First-principles data

crystal  space group  system  method  result
Sc6RuSe2  P-62m  -  PBEsol+DMFT  max. long-lived d moment (PM state) 0.062 Bohr magnetons; largest instantaneous d-shell moment m_inst 1.478 Bohr magnetons; quasiparticle mass enhancement 1/Z 1.013
L10 PtCo  P4/mmm  -2.25% biaxial strain in the (001) plane, other dimensions held  PBEsol+DMFT  max. long-lived d moment (PM state) 1.020 Bohr magnetons; largest instantaneous d-shell moment m_inst 1.704 Bohr magnetons; quasiparticle mass enhancement 1/Z 2.304
paramontroseite VO2  -  -  PBEsol+DMFT  max. long-lived d moment (PM state) 0.707 Bohr magnetons; largest instantaneous d-shell moment m_inst 1.585 Bohr magnetons; quasiparticle mass enhancement 1/Z 2.112
TaMoTiO6  P-31c  -1.5% uniaxial strain along [11-20]  PBEsol+DMFT  max. long-lived d moment (PM state) 2.753 Bohr magnetons; largest instantaneous d-shell moment m_inst 2.932 Bohr magnetons
MnLi2Br5  Cm  -  PBEsol+DMFT  max. long-lived d moment (PM state) 4.142 Bohr magnetons; largest instantaneous d-shell moment m_inst 4.234 Bohr magnetons
NiRu4V5  P4/mmm  -  PBEsol+DMFT  max. long-lived d moment (PM state) 0.464 Bohr magnetons; largest instantaneous d-shell moment m_inst 1.921 Bohr magnetons; quasiparticle mass enhancement 1/Z 1.394
CuF3  C2/m  +1.5% shear strain between [010] and [001]  PBEsol+DMFT  max. long-lived d moment (PM state) 1.800 Bohr magnetons; largest instantaneous d-shell moment m_inst 1.846 Bohr magnetons
CoNi3  P6_3/mmc  -  PBEsol+DMFT  max. long-lived d moment (PM state) 1.216 Bohr magnetons; largest instantaneous d-shell moment m_inst 1.727 Bohr magnetons; quasiparticle mass enhancement 1/Z 2.485
CoW5  Cmmm  -2.25% uniaxial strain along [100], other dimensions held  PBEsol+DMFT  max. long-lived d moment (PM state) 0.943 Bohr magnetons; largest instantaneous d-shell moment m_inst 1.632 Bohr magnetons; quasiparticle mass enhancement 1/Z 1.938
MgTiTe2  P63/mmc  -  PBEsol+DMFT  max. long-lived d moment (PM state) 0.298 Bohr magnetons; largest instantaneous d-shell moment m_inst 1.766 Bohr magnetons
TiRu2Al5  Pmmm  -  PBEsol+DMFT  max. long-lived d moment (PM state) 0.098 Bohr magnetons; largest instantaneous d-shell moment m_inst 1.594 Bohr magnetons; quasiparticle mass enhancement 1/Z 1.091
Cu2Ni3Co5  Amm2  -  PBEsol+DMFT  max. long-lived d moment (PM state) 1.024 Bohr magnetons; largest instantaneous d-shell moment m_inst 1.647 Bohr magnetons; quasiparticle mass enhancement 1/Z 2.417